DFT results

Crystal; System; Theory; Remark; Result
Al(CH3CH(CH2)CH3)3F adsorbed on the Al/Rh-terminated RhAl(110) surface; -; rev-vdW-DF2; -; "nearest surface Rh distance from adsorbate H 1.92 angstrom; nearest surface Al distance from adsorbate F 1.84 angstrom; longest Al–C bond in the adsorbed species 2.05 angstrom; longest carbon-carbon bond length in the adsorbate 1.54 angstrom; C–H bond length in the adsorbate 1.15 angstrom; Al–F bond length in the adsorbate 1.85 angstrom"
R-type WS2 homobilayer with AbA BcB stacking; in-plane lattice strained -2% along both axes, site letters run upward, cations lowercase and anions uppercase; rev-vdW-DF2; not checked against measurements; "electrostatic potential step Δφ across the slab (vacuum above minus below) -53.8 mV; in-plane rigid-layer mode frequency 17.2 cm⁻¹; ω_LBM (rigid layers) 29.4 cm⁻¹; VB splitting at K (top two bands) 61 meV; average electrostatic potential at the top-layer atoms relative to the bottom-layer atoms -52.4 mV"
(10-10)-oriented β-Si3N4 covered by NH2 and NH species at respective areal densities of 4.5 and 4.5 per nm²; etch step (*N)3Si(NH2) + H2O(g) → (*N)2Si(NH2)(OH) + *NH (H2O breaking the Si-N back bond), in-plane cell area of 1.32 nm²; RPBE//r2SCAN+rVV10; not checked against measurements; "E_ads of the reactant (negative if bound) -0.21 eV; ΔEr for the best of the sites examined (separated reactants to product) -0.08 eV"
the gas-phase reaction [W(OMe)5]2 → 2 W(OMe)5; -; PBE0-D3(BJ); "not checked against measurements; a ground state's spin is unsure"; "Δ_dissH(298 K) 145.1 kJ mol⁻¹; ΔS of reaction at T = 298 K and p = 1 bar 258 J/(mol K)"